Crystal  Symmetry  Case  Functional  Median vg of heat-carrying phonons along the κ_max direction [km/s]  Median heat-carrier lifetime in the most thermally conductive direction [ps]
K₂Bi₈Se₁₃  C2/m  T = 300 K  r2SCAN+rVV10  1.2  12
RbFeS2  C2/c  at 600 K  r2SCAN+rVV10  2.1  0.94